We ran r2SCAN on HfOs2 in No. 194 (-0.75% [11-20] uniaxial strain) and found that its unit-cell parameter a is 5.176 Å, its cell parameter along the c axis is 8.559 Å, its density ρ is 18.79 g cm⁻³, its ⟨dNN⟩ is 2.684 Å, its shortest bond length from Hf to its first coordination sphere is 3.007 Å and its d_max from Hf to its first coordination shell is 3.207 Å. In the lab, unstrained HfOs2 (C14, P63/mmc) shows a = 5.184, c = 8.468 Å.
We ran PBE on TaWMoP3 in No. 8 (biaxially strained by -3% in the (100) plane) and found that its atomic volume is 14.4 Å^3/atom.
We ran LDA on 3C-SiC in F-43m and found that its calculated electronic band gap is 1.39 eV. As measured, it has a band gap of 2.2 eV (β (cubic, diamond-type)).
When anti-PbCl2-type Cs2Se (initial space group P21/c) is calculated with r2SCAN, the density ρ is 4.247 g cm⁻³, the ⟨dNN⟩ is 3.578 Å, the unit-cell parameter a is 8.918 Å, the unit-cell parameter b is 5.560 Å, the cell parameter along the c axis is 10.88 Å and the minimum pair distance r_min around Cs sites is 3.535 Å. Experiment gives Cs2Se (phase not stated) a density of 4.39 g/cm³ (pycnometric).
When AlVC2 in No. 156 (+2% axial strain along [0001] at fixed cross-section) is calculated with PBEsol, the ⟨dNN⟩ is 1.966 Å, the shortest bond length from C to its first coordination sphere is 1.906 Å and the d_max from C to its first coordination shell is 2.199 Å.
We ran rSCAN on Pb4Zr2Sb2O13 in No. 44 (-3.6% axial strain along [100] at fixed cross-section) and found that its calculated minimum direct band gap is 2.526 eV.
We ran r2SCAN on LiCuTi4S8 in No. 216 (-2% [111] uniaxial strain) (remark: doubtful) and found that its DOS near EF (about ±0.4 eV) is 0.471 states/eV per atom.
When cubic perovskite CsSnF3 is calculated with PBEsol, the K0 is 47 GPa.